Calculated properties

DFT-r2SCAN gives interstitial Au (Au_i) in monoclinic HfO2 (net spin moment: 0 μB for charge +1, 1 μB for charge 0) (remark: one charge is never the lowest (negative U); from an extrapolated curve; such barriers missed their lab check, and real ones can be far lower) a classical electron capture barrier at charge +1 from the configuration coordinate diagram of 0.02 eV.